Calculated properties

rhombohedral SrNb3C6 [R3m]
functional: PBE
D(E) averaged from about 0.4 eV below to about 0.4 eV above E_F: 0.372 states/eV per atom

L12 FeNi3 [Pm-3m], (111) surface, 4.0 Å film
functional: PBE
remark: doubtful: it includes the strain energy of another functional's geometry
γ_surf: 1.99 J/m2

rhombohedral GeBiSbTe4 [R3m]
functional: PET-MAD-S 1.6 (machine-learned potential)
remark: doubtful: it includes the strain energy of another functional's geometry
E_form: -0.15 eV per atom

tetragonal FeCo2Ni [P4/mmm]
functional: SevenNet-l3i5 (machine-learned potential)
lowest zone-centre optic mode frequency (negative when imaginary): 154.1 cm-1

cubic cobalt sulfoantimonide [P2_13], Cl at the S position, 1 in every 16 substituted
functional: SevenNet-l3i5 (machine-learned potential)
substitution energy: 0.74 eV

hexagonal BaSrPt10 [P6/mmm]
functional: MACE-MPA-0 (machine-learned potential)
Θ_D (elastic): 248.2 K

Y2ScAlO6 [P-6m2]
functional: HSE03
calculated direct gap E_g,dir: 4.600 eV

rock-salt TiN [Fm-3m]
functional: r²SCAN
D(E) averaged from about 0.4 eV below to about 0.4 eV above E_F: 0.385 states/eV per atom

rhombohedral La2YScO6 [R3]
functional: AM05
remark: doubtful
directional harmonic mean hole mass ⟨1/m_h*⟩⁻¹: 1.792 m_0

Bi2InSbS2Te4, Mg at the Bi position (site 2 of 2) in a sheet, 1 in every 4 substituted
functional: PBEsol
remark: doubtful: the moment doesn't fit the electron count, so bands are partly filled on this k-mesh
M_tot per cell: 0.739 μ_B
largest atomic spin magnetic moment: 0.069 μ_B

triclinic Ag4Zn2Si2S5O3 [P1]
functional: MACE-MPA-0+D3(BJ) (machine-learned potential)
B_0: 56 GPa

hexagonal HfZrN2 [P-6m2], (11-20) surface plane, film 7.9 angstroms in thickness
functional: optB88-vdW
calculated bandgap energy: 0.00 eV

Sn2Pt2Se3S5, isolated sheet
functional: PBEsol
remark: doubtful
E_vac − E_VBM: 5.62 eV

indium monophosphide, (110) surface plane, film 12.6 angstroms in thickness
functional: PBE+D3(BJ)
γ_surf: 0.81 J/m2
experimental value: surface energy = 0.86 J/m² (single crystal, (110) face, indentation bend fracture)

rhombohedral In2Al3P3As2 [R3m]
functional: PET-MAD-S 1.6 (machine-learned potential)
remark: without LO-TO splitting
maximum zone-center phonon frequency (no LO-TO splitting): 460 cm-1

tetragonal SrAgSF [P4/nmm]
functional: mBJ
calculated largest E_g near the Fermi energy: 2.574 eV
calculated energy separation between the highest filled and lowest empty states: 2.574 eV

monoclinic selenium disulphide [C2]
functional: r2SCAN+D3(BJ)
directional harmonic mean hole mass ⟨1/m_h*⟩⁻¹: 0.455 m_0

orthorhombic Ga3PAsSb [Imm2], neutral As vacancy, 30 atoms per supercell, pure elements as reference
functional: PBEsol
formation energy: 3.07 eV

dyscrasite (Ag3Sb) [Pmm2], Mg at the Ag position (site 3 of 3), doped with 16.7% magnesium
functional: revTPSS
D(E) averaged from about 0.4 eV below to about 0.4 eV above E_F: 0.283 states/eV per atom

tetragonal Pb2SeS [P4/mmm]
functional: B3PW91
remark: doubtful: it includes the strain energy of another functional's geometry
mixing energy relative to PbSe and PbS in the Fm-3m structure: 14.07 meV/atom

cubic elemental sulfur [Pm-3m]
functional: PBE
D(E) averaged from about 0.2 eV below to about 0.2 eV above E_F: 0.471 states/eV per atom
average v_F: 14.55 10⁵ m/s

B-Ta2O5 [C2/c]
functional: r²SCAN
electron effective mass: 2.89 m_0

cubic sodium tetrathiophosphate [I-43m], (001) surface plane, film 6.9 angstroms in thickness
functional: PBEsol
γ_surf: 0.30 J/m2

SrCaPBr [P4/mmm], neutral Br interstitial, 32-atom cell, from the pure elements
functional: PBE
remark: doubtful: it includes the strain energy of another functional's geometry
formation energy: 0.19 eV

tetragonal Ti2SnSiO8 [I-4m2]
functional: SevenNet-0+D3(BJ) (machine-learned potential)
maximum zone-centre phonon frequency ω_max of the modelled cell: 920.9 cm-1

Li4B2O5 [C2/c]
functional: PBE
E_form: -2.29 eV per atom

trigonal Pb3Zr2TiO9 [P3m1]
functional: PBE0
calculated bandgap energy: 4.83 eV

orthorhombic Ti2Zn3Rh3 [Fmmm]
functional: PBE
remark: doubtful: it includes the strain energy of another functional's geometry
E_form: -0.50 eV per atom

orthorhombic Re2MoO9 [Cmmm], P at the O position (site 3 of 4), 1 in every 18 substituted
functional: WC
D(E) averaged from about 0.4 eV below to about 0.4 eV above E_F: 0.384 states/eV per atom

ScSbSeTe2, neutral Te-on-Sb antisite in a sheet, 35-atom cell
functional: r2SCAN+rVV10
M_tot per cell: 1 μ_B
largest atomic spin magnetic moment: 0.201 μ_B

orthorhombic TaNiSi2 [Pmn2_1], (100) surface plane, film 6.1 angstroms in thickness
functional: MACE-MPA-0 (machine-learned potential)
γ_surf: 1.47 J/m2

hexagonal Re3As2S3 [P-62m], neutral As antisite on the Re site, 24 atoms per supercell
functional: PBEsol
mean radial displacement of the defect's first coordination shell (positive outward): 0.092 Å
largest host-atom relaxation distance: 0.190 Å